| Crystal | Case | Method | Remark | Result |
|---|---|---|---|---|
| zinc-blende ZnS(110), with one H2S for each top Zn, a third of them split into SH and H | reaction S-H* + SiH3(NiPr2) → S-SiH3* + HNiPr2 (first ligand exchange), 1.22 nm² cell | r²SCAN+rVV10 | this method missed its lab check on barriers; a barrierless path may exist; a lower path may exist; the reference surface relaxed to a lower form | activation barrier from the adsorbed state 0.41 eV; transition-state energy relative to the separated reactants -0.06 eV; Eb,rev referenced to the adsorbed products 0.61 eV |
| hydrogen-passivated Ge(100)-2×1 surface with one hydrogen atom on each dimer atom | etch step (*Ge)2(*GeH)Ge• + PF5(g) → (*Ge)2(*GeH)GeF + PF4(g) (the dangling bond taking F from PF5), 1.28 nm² cell | RPBE//r²SCAN+rVV10 | r2SCAN+rVV10 missed its lab check on barriers; a state is metallic, and so sensitive to the k-mesh; other bonds change too; semilocal DFT tends to lower or remove radicals' barriers | energy barrier from the adsorbed reactants to the transition state 0.69 eV; transition-state energy relative to the separated reactants 0.64 eV; reverse activation barrier with respect to the adsorbed final state 0.18 eV; overall activation barrier including desorption (largest uphill energy difference from any state to a later one) 0.69 eV |
| α-cristobalite SiO2(101) surface with 4.9 single silanol groups/nm² | reaction O-H* + SiMe3(NHSiMe3) + H2O → O-SiMe3* + SiMe3(NH2) + H2O (first ligand exchange), 1.63 nm² cell | HSE06-D3(BJ)//r²SCAN+rVV10 | r2SCAN+rVV10 missed its lab check on barriers; a lower path may exist | Ea (from the adsorbed state) 1.03 eV; transition-state energy relative to the separated reactants -0.60 eV; reverse activation barrier Ea,r with respect to the adsorbed products 1.79 eV; largest energy rise from any state to any later state along the reaction coordinate, including product desorption 1.59 eV |
| amorphous Al2SiO5 | reaction Al-O + H2 → Al-H + H-O of one molecule with one Al-O bond, at the bond with the lowest transition state found | r²SCAN on r²SCAN+rVV10 geometries | barely checked against measurements; a learned potential made the glass; probably about 0.2 eV too low, to judge by coupled cluster on molecules; the search is unsure in glasses with a metal | ETS − E(lowest state of the molecule beside the bond) 0.83 eV |
| a-Si2N2O (1.7 NH2 nm⁻², 3.4 OH nm⁻², 3.4 NH nm⁻²) | etch step (*N)(*O)2Si(NH2) + HCl(g) → (*N)(*O)SiCl(NH2) + *OH (HCl breaking the Si-O back bond), at the Si that starts bonded to O at 1.63, O at 1.64, N at 1.71 and N at 1.72 Å, whose 1.63 Å bond breaks, 1.18 nm² cell | RPBE//r²SCAN+rVV10 | r2SCAN+rVV10 missed its lab check on barriers; a higher saddle may lie on the way; a proton is already shared or passed in the adsorbed state; its edge-sharing tetrahedra may be unusually reactive; one patch of a glass that a learned potential made; one site of one small amorphous model; the saddle covers only a later part of the step; the surface is metastable, as it has a lower form | energy barrier from the adsorbed reactants to the transition state 1.33 eV |
| monolayer WSe2 | etch step ClF3(g) → ClF2 (near the surface, with no covalent bond to it) + F (on 1 Se), where the ClF2 is held as an anion (ClF3 breaking its Cl-F bond), 1.51 nm² cell | r²SCAN+rVV10 | not checked against measurements | energy barrier from the adsorbed reactants to the transition state 0.23 eV; transition-state energy relative to the separated reactants -0.22 eV; reverse barrier height 0.42 eV |
| NH2/NH-terminated β-Si3N4(0001) (6.0 NH2/nm², 6.0 NH/nm²) | etch step (*N)2(*NH)GeF + HCl(g) → (*N)2GeClF···*NH2 (HCl adding across the Ge-N back bond (to *NH); Ge in place of the reacting Si atom), 1.50 nm² cell | HSE06-D3(BJ)//r²SCAN+rVV10 with a CCSD(T) cluster correction | r2SCAN+rVV10 missed its lab check on barriers; a higher saddle may lie on the way; a proton is already shared or passed in the adsorbed state | energy barrier from the adsorbed reactants to the transition state 1.37 eV |
| Si0.5Ge0.5(100)-(2×1), with one Cl on each dimer atom | etch step H(g) → H (on the site's neighbour Si), with the surface's Ge-Si parted (the first reaction of H• near the Ge-Si back bond of (*Si)2(*SiCl)GeCl), near the site: one Si that starts bonded to Si at 2.34, Ge at 2.39, Ge at 2.40 and Ge at 2.40 Å, 1.22 nm² cell | HSE06-D3(BJ)//r²SCAN+rVV10 with a ωB97M-V cluster correction | r2SCAN+rVV10 missed its lab check on barriers; another bond may react more easily; one random arrangement of the alloy; semilocal DFT tends to lower or remove radicals' barriers; the saddle may be that of another motion | energy barrier from the adsorbed reactants to the transition state 0.05 eV; transition-state energy relative to the separated reactants 0.03 eV; reverse barrier height 1.16 eV; largest energy rise from any state to a later one on the reaction profile (overall barrier) 0.05 eV |